| compound | symmetry | system | functional | remark | result |
|---|---|---|---|---|---|
| MeOH adsorbed on fluorinated bixbyite In2O3(111), with 3.4 bridging F per nm² | - | coverage 0.56 per nm², intact | r2SCAN+rVV10 | - | surface deformation energy 0.18 eV; adsorbate strain energy (distortion/interaction analysis) 0.05 eV; interaction energy between the distorted adsorbate and distorted surface -1.56 eV; nonlocal vdW term of the adsorption energy -0.19 eV; ZPE change on adsorption 0.07 eV; maximum adsorbate vibrational wavenumber (harmonic approximation) 3183 cm⁻¹ |
| gas-phase reaction Ru(CO)4(PF3) → Ru(CO)3(PF3) + CO | - | - | a collision-limit estimate on ωB97M(2)//PBE0-D3(BJ) | not checked against measurements | log10 of the upper-bound first-order rate constant (s⁻¹) in the high-pressure limit at 200 °C 1.3; log10 of the upper-bound first-order rate constant (s⁻¹) in the high-pressure limit at 300 °C 4.1; log10 of the upper-bound first-order rate constant (s⁻¹) in the high-pressure limit at 400 °C 6.1 |
| CHCCHCHCC adsorbed on the Mo (111) facet | - | - | rev-vdW-DF2 | - | q_ads (Bader) -2.89 e; change in work function due to adsorption of one adsorbate per 1.2 nm² -0.14 eV; wavenumber of the stiffest harmonic adsorbate mode 3046 cm⁻¹ |
| gas-phase dissociative electron attachment e⁻ + 1,4-C6H4(NH2)2 → C6H6N (SMILES Nc1cc[c]cc1) + NH2⁻ | - | parent molecule: 1,4-diaminobenzene | CCSD(T)//ωB97X-D3(BJ) | not checked against measurements | thermochemical threshold at 0 K 3.64 eV |
| the reaction CH3OH* → CH3* + OH* on Al-terminated Al3Ti(110) | - | - | harmonic transition-state theory on rev-vdW-DF2 | this method missed its lab check on barriers | log10 of the forward rate coefficient in s⁻¹ at 200 °C 2.5; log10 of the forward rate coefficient in s⁻¹ at 300 °C 4.4; log10 of the forward rate coefficient in s⁻¹ at 400 °C 5.8; log10 of the site-normalized backward rate constant in s⁻¹ at unit coverages, 300 °C -7.7; log10 of the reactive sticking coefficient at 300 °C -5.9 |
| the gas-phase dissociative electron attachment e⁻ + InH2(NEtMe) → InH2⁻ + NEtMe | - | - | r2SCAN-D4//ωB97X-D3(BJ) | not checked against measurements | thermochemical threshold at 0 K 1.13 eV |
| SiH2(NHtBu)2 adsorbed on α-quartz SiO2(0001) with 9.7 geminal silanols per nm² | - | coverage 0.70 per nm², intact | r2SCAN+rVV10 | - | O-H(surf)···N hydrogen bond length (shortest, H···N) 1.59 Å; largest Si-N bond length change, adsorbed minus free molecule 0.035 Å; largest C-N bond length change, adsorbed minus free molecule 0.030 Å; largest N-H bond length change, adsorbed minus free molecule 0.010 Å |
| gaseous InFBr2 | - | name: dibromofluoroindium | CCSD(T)//ωB97X-D3(BJ) | not checked against measurements | IE_v 11.22 eV; IE_ad 10.71 eV; vertical EA 1.25 eV; adiabatic EA 2.41 eV; VDE of the anion 3.39 eV |
| reaction Ni(dmap)2* → Ni(CH3N(CH3)CH2C(CH3)O)(dmap)* + H* on Ni-terminated δ-Ni2Si(100) (axes b < a < c) | - | dmap: 1-dimethylamino-2-propoxide | r2SCAN+rVV10//rev-vdW-DF2 | this method puts whole depositions too far uphill | energy change of the surface reaction, each species adsorbed on its own -0.58 eV |
| amorphous In-Zn oxide (In:Zn = 1:3) | - | Zn atom (bonded to 4 O; 3.35 Å from the defect) (the higher in coupling of 2 such) at an O vacancy holding one H (charge +1; as H on metal; the missing O was bonded to 4 Zn; nearest metals Zn at 1.7 Å, Zn at 2.0 Å, Zn at 2.4 Å, Zn at 2.6 Å and Zn at 3.4 Å) | HSE06 on r2SCAN geometries | such values missed their lab check; a learned potential made the glass; includes a lasting rearrangement of the glass | ⁶⁷Zn C_Q 19.2 MHz |
| clean Si(111)-2×2 with adatoms | - | band of the antisymmetric Si-H stretch of SiH3 bonded to Si (one mode per cell) at the reacting site after the step Si2H6(g) → Si2H5* + H* (at an adatom and the nearest rest atom (bare Si and bare Si)), 1.5 nm² cell | r2SCAN+rVV10 | the product may have lower forms | harmonic wavenumber 2211 cm⁻¹; fundamental frequency in the Morse oscillator model 2133 cm⁻¹; harmonic frequency of the deuterated isotopologue (D replacing H) 1597 cm⁻¹ |
| electron-induced dipolar dissociation of gaseous SiBrI2 into Br⁻ and SiI2⁺ | - | - | ωB97M-V//ωB97X-D3(BJ) | not checked against measurements | thermochemical threshold at 0 K 7.65 eV |
| the reaction CH3NHCH* → CH3NHC* + H* on Cu(111) | - | - | harmonic transition-state theory on rev-vdW-DF2 | this method missed its lab check on barriers | log10 of the forward rate coefficient in s⁻¹ at 200 °C 6.2; log10 of the forward rate coefficient in s⁻¹ at 300 °C 7.3; log10 of the forward rate coefficient in s⁻¹ at 400 °C 8.1; log10 of the site-normalized backward rate constant in s⁻¹ at unit coverages, 300 °C 7.5 |
| clean Si0.25Ge0.75(001)-2×1 | - | band of the antisymmetric Si-H stretch of SiH2 bonded to two Si (one mode per cell) at the reacting site after the step Si2H6(g) → Si2H5* + H* (at the two atoms of one dimer (bare Si and bare Si)), 2.5 nm² cell | DFT-PBEsol | not checked against measurements; the product may have lower forms | infrared intensity per cell for polarization perpendicular to the surface 0.2 km/mol |
| gaseous germanium dichloride (GeCl2) | - | Ge atom (bonded to 2 Cl), isolated molecule | r2SCAN on r2SCAN+rVV10 geometries | - | ground-state QTAIM charge of Ge 1.09 e; net Bader charge of the core-ionized germanium atom, core-hole charge included 1.45 e |
| low-density amorphous InGaZnO4 (5.24 g/cm³) | - | Zn atom (bonded to 3 O and 1 H; to 4 O without the defect; 1.72 Å from the defect) at an O vacancy holding one H (charge -1; as H on metal; the missing O was bonded to 1 In, 1 Ga and 1 Zn; nearest metals Ga at 1.7 Å, Zn at 1.9 Å, Zn at 2.9 Å, In at 3.2 Å and In at 3.6 Å) | DFT-r2SCAN | not checked against measurements; a learned potential made the glass; it may ionize in a larger cell; metals trap two of the electrons, and in HSE06 such forms are almost never as stable as charge +1; without the cell's charged background, about 0.2 eV higher per unit of positive charge; with the core hole its sign may differ | initial-state contribution to the Zn 1s binding energy shift from the average over Zn atoms in the defect-free film 0.53 eV; Zn 1s binding energy shift without final-state effects, relative to the same atom in the absence of the defect 0.76 eV |
| In2Bi | P6_3/mmc, hexagonal | r2SCAN structure | LAK + Boltzmann transport with a constant mean free path | not checked against measurements; without dispersion, so weakly bound layers or chains may lie too far apart | orbital MR (B ⊥ I, Bλ = 100 T nm, three-axis average) 4.0 %; orbital MR (B ⊥ I, Bλ = 1000 T nm, three-axis average) 71 %; orbital contribution to the longitudinal magnetoresistance at Bλ = 100 T nm, averaged over x, y and z 1.4 %; orbital contribution to the longitudinal magnetoresistance at Bλ = 1000 T nm, averaged over x, y and z 22 % |
| gas-phase dissociative ionization e⁻ + InCl2(OPh) → InCl2⁺ + OPh + 2 e⁻ | - | - | r2SCAN-D4//ωB97X-D3(BJ) | not checked against measurements | thermochemical threshold at 0 K 10.26 eV |
| slab model of the monoclinic HfO2 (-111) surface (P21/c, free-standing, 6 cation layers) | - | bare, doped with 2 Dy for Hf and 1 O vacancy per 44 Å² cell, dopants in the second cation layer | r2SCAN on r2SCAN+rVV10 geometries | the same calculation in r2SCAN+rVV10 missed its lab check | segregation energy from the film's middle (negative if favorable) -0.308 eV per Dy |
| one nitrogen atom per cell adsorbed on MnP-type NiSi(010) | - | 114 Å² surface cell | DFT-r2SCAN | - | average Ni–N bond length between deposited atoms and the substrate 2.12 Å; average Si–N bond length between deposited atoms and the substrate 1.74 Å |
| rock-salt TiC | Fm-3m | Cr on Ti's site | RPBE | not checked against measurements | trace of the relaxation volume tensor -3.7 Å³; on-site magnetic moment of the solute 1.0 μ_B; difference in total spin moment between the defective and perfect supercells, M(defect) − M(perfect) 1.1 μ_B; rate of change of formation energy with (001) in-plane biaxial tensile strain 84 meV/%; strain derivative of the defect formation energy under uniaxial tension along [100] 34 meV/% |
| AlMe2Cl adsorbed on amorphous HfO2 with 6.7 F per nm² | - | coverage 0.84 per nm², intact | RPA@PBEsol//r2SCAN+rVV10 | not checked against measurements; one small patch, and a learned potential made the glass; counts from the monomer, though the vapour can be largely dimers; the surface is metastable, as it has a lower form | adsorption energy, negative when adsorption is favourable -1.74 eV |
| amorphous In-Ga-Zn oxide (In:Ga:Zn = 1:3:2) | - | O atom (bonded to 2 Ga and 1 Zn; 3.00 Å from the defect) at an O vacancy holding one H (charge +1; as H on metal; the missing O was bonded to 3 Ga; nearest metals Ga at 1.7 Å, Ga at 1.9 Å, Ga at 2.0 Å, Zn at 3.5 Å and Zn at 3.5 Å) | DFT-r2SCAN | not checked against measurements; a learned potential made the glass; without the cell's charged background, about 0.2 eV higher per unit of positive charge; with the core hole its sign may differ | initial-state contribution to the O 1s binding energy shift from the average over O atoms in the defect-free film 0.42 eV; O 1s binding energy shift without final-state effects, relative to the same atom in the absence of the defect 0.23 eV |
| gas-phase reaction SbH2(iBu) → SbH + isobutane | - | - | ωB97M-V//PBE0-D3(BJ) | not checked against measurements; the products need a change of spin | one-step enthalpic barrier at 298 K 178.4 kJ mol⁻¹; one-step activation free energy at 298 K and 1 bar 178 kJ mol⁻¹; one-step activation free energy at 500 K and 1 bar 179 kJ mol⁻¹; one-step activation free energy at 700 K and 1 bar 179 kJ mol⁻¹ |